Calculations on trigonal zirconium molybdenum tungsten oxide (ZrMoWO8) (P3m1, #156) with rev-vdW-DF2 (remark: doubtful: the cell and its end members may not have kept one structure) yield a mixing energy relative to ZrMo2O8 and ZrW2O8 in the P-3m1 structure of 0.264 meV per atom.